| formula | system | method | remark | s contribution to the local spin moment in the PAW sphere [electrons] | p-orbital spin population in the atom's PAW sphere [electrons] | on-site d spin population (PAW sphere) [electrons] |
|---|---|---|---|---|---|---|
| amorphous-phase InGaZnO4 | Zn atom (neighbours O at 1.90, 2.02, 2.04 and 2.32 Å; H at 1.78 Å; nearest metal Zn at 2.93 Å; 1.78 Å from the defect) at an O vacancy holding two H (charge +1; as two H on metals; the missing O was bonded to 2 In, 1 Ga and 1 Zn; nearest metals Ga at 2.1 Å, In at 2.2 Å, Zn at 2.3 Å, In at 2.5 Å and Zn at 3.2 Å) | LAK on r2SCAN geometries | a learned potential made the glass; the structure isn't a minimum in HSE06; this form is never the stable one in HSE06 | -0.007 | 0.007 | 0.054 |